r2SCAN+rVV10 gives TiSnGe₂Se₆ (R3, #146) a net moment of 0.00 μB/atom. r2SCAN+rVV10 gives SnGeTe₂ (P6₃mc, #186) a density of 6.08 g/cm³, an energy above competing phases of 47 meV/atom and a cohesive energy of 3.26 eV/atom. r2SCAN+U gives BaNiO2 (Cmcm) a density of 6.03 g/cm³ and an energy above competing phases of 22 meV/atom. r2SCAN gives intermetallic Ra₆IrAg (R3, #146) an energy of formation of -0.13 eV/atom. r2SCAN, from the Fermi surface gives intermetallic Zr₅Zn₄ (I4/mmm, #139) a mean plasma frequency of 2.41 eV. perturbation theory (r2SCAN) gives the sodium gold phosphide Na₂AuP (C2/c, #15) an electronic permittivity, as AMSET was given it of 7.2. G0W0 from r2SCAN predicts that K₂TiTeO₆ (Fm3̄m, #225) has an electrons' onset of fast impact ionisation by G0W0 of 6.3 eV, a calculated band gap by G0W0, as the ionisation rates use it of 3.45 eV, a holes' onset of fast impact ionisation by G0W0 of 5.8 eV and a lifetime of electrons 15 eV above the conduction bottom by G0W0 of 1.58 fs. PBEsol predicts that Ni3In2Ga (P-6m2) has a calculated band gap of 0.00 eV. r2SCAN+rVV10, for the best-conducting or the mean polarisation gives In3Se2S2 (R-3m) a photon energy at which transitions between bands give an ε2 of 1 for the best-conducting or the mean polarisation of 1.99 eV and an energy of the lowest plasmon for the best-conducting or the mean polarisation of 1.34 eV. r2SCAN predicts that SrCuO3 (Pm-3m) (remark: the magnetic order is undecided) has a net moment of 0.07 μB/atom. r2SCAN+rVV10 predicts that the (011) surface of GeAs2S (Pmn21) has a surface energy of 0.57 J/m2. HSE06 gives SrGe₂O₅ (Cmce, #64) a calculated band gap of 4.12 eV.